Computed values

ordered Sr0.25Ca0.75Te0.5S0.5 (Cmmm, no. 65), biaxially strained by -0.75% in the (001) plane / PET-MAD-S 1.6 (machine-learned potential) / cell volume per atom: 28.7 Å³/atom
CuLaO2 (P63/mmc, no. 194), ε_biax = +1% in the (0001) plane, all other strains zero / HSE06+BSE (remark: doubtful) / Eb^exc of the direct-exciton ground state: 0.769 eV / first bright exciton energy EX: 3.335 eV / refractive index at λ = 589 nm from the Bethe–Salpeter equation: 2.279